Calculated properties

With r2SCAN meta-GGA, we obtain for monoclinic GaTaO4 in C2/m an effective mass of electrons of 1.60 m_e.
Calculations on Ga2Al3P3Sb2 in Imm2 with r2SCAN+SOC (remark: doubtful) yield an effective mass of electrons of 0.38 m_e.
With HISS, we obtain for rhombohedral SrMgSe2 in R-3m an effective mass of electrons of 0.39 m_e.
With r2SCAN meta-GGA, we obtain for orthorhombic Cd4PbSn3S8 in Pmm2 (remark: doubtful: the gap is so narrow that the bands may be inverted) an effective mass of electrons of 0.25 m_e.